crystal	system	functional	remark	a_iso(⁶⁷Zn) [MHz]	b(⁶⁷Zn) (hyperfine convention A∥ = a + 2b) [MHz]
silicon (Si)	Al_Si-Zn_Si, charge 0, spin 1/2, about Cs symmetry, nucleus: Zn with 3 Si at 2.32 to 2.39 Å and 1 Al at 2.88 Å, part of the defect, 2.39 Å from the atom with the most spin	r2SCAN on HSE06 geometries	the cell is far too small for this state; the isotropic part lacks core polarization	-9.20	6.57
zinc(II) oxide (ZnO)	Cu_Zn-F_O, charge +1, spin 1/2, about Cs symmetry, nucleus: Zn with 4 O at 1.96 to 2.01 Å, 3.15 Å from the atom with the most spin, mean of 2 alike	DD-PBE0 on HSE06 geometries	the isotropic part lacks core polarization	0.75	0.66